{"formula": "Ca3 S4 Sb2 Te2", "sg": "R-3m", "case": "+1.5% biaxial strain in the (0001) plane", "xc": "MACE-MPA-0+D3(BJ) (machine-learned potential)", "volume [Å³ per atom]": 26.3}